Simulation summary

When Mo₂O₈Te in P1̄ is calculated with r²SCAN+rVV10, the mean atomic volume is 13.8 Å^3/atom. We ran DFT (r2SCAN) on tin ditelluride in Pa3̄ and found that its mean atomic volume is 36.7 Å^3/atom. We ran DFT (r2SCAN) on LaCr4C4 in I4/m and found that its mean atomic volume is 11.6 Å^3/atom. When Y₃Sb₅O₁₂ in P4mm is calculated with DFT (r2SCAN), the mean atomic volume is 15.1 Å^3/atom. When Au₂Pd₂Ni in I4/mmm is calculated with r²SCAN+rVV10, the mean atomic volume is 14.9 Å^3/atom. When CuSr₄LiSe₂F₆ in P4̄m2 is calculated with DFT (r2SCAN), the mean atomic volume is 17.5 Å^3/atom. When HfRu₂Si in Fm3̄m is calculated with DFT (r2SCAN), the mean atomic volume is 14.5 Å^3/atom. When molybdenum(III) oxide in Pbca is calculated with r²SCAN+U, the mean atomic volume is 11.8 Å^3/atom. We ran DFT (r2SCAN) on AuNiCa₂ in Pmma and found that its mean atomic volume is 23.8 Å^3/atom. When Bi₃In₃La₂ in Pmmm is calculated with r²SCAN+rVV10, the mean atomic volume is 28.9 Å^3/atom. We ran hybrid DFT (HSE06) on HfGa₃LaCa₂Si₂O₁₄ in C2 and found that its mean atomic volume is 12.8 Å^3/atom. When Pt₁₃Te₁₅ in R3m is calculated with r²SCAN+D4, the mean atomic volume is 23.2 Å^3/atom.